Ru(0001) slab with an ordered (2×2) overlayer of O adatoms in threefold hcp positions (¼ monolayer), surface Ru atom (bonded to 9 Ru, and to N of the adsorbate; 1.2 Å below the adsorbate-free surface's top heavy atom) beside adsorbed atomic N, areal coverage of 0.99 per square nanometer by PBEsol ΔSCF on r2SCAN+rVV10 geometries -> Ru 3d5/2 binding energy (referenced to the Fermi level, calibrated to one measured line) 279.91 eV, Ru 3d5/2 CLS relative to the substrate component -0.08 eV